Computed values

Q: What does r2SCAN+U give for Li2Co3NbO8 [P63mc]?
A: The ΔHf is -1.92 eV atom⁻¹.

Q: What does r2SCAN give for ScMgSn [No. 139]?
A: The calculated energy gap is 0.00 eV.